Simulation summary

Task: estimate the CHGNet 0.3.0 (machine-learned potential) result for In3Ga3AlSb7 in R3m, no. 160 (uniaxial [0001] strain of -3%, laterally clamped).
Answer: energy relative to the unstrained cell 4.991 meV/atom and uniaxial stress, positive in tension -1.653 GPa

Q: What does RPBE give for HfV5CN5 in P3m1, no. 156?
A: The calculated band gap is 0.00 eV.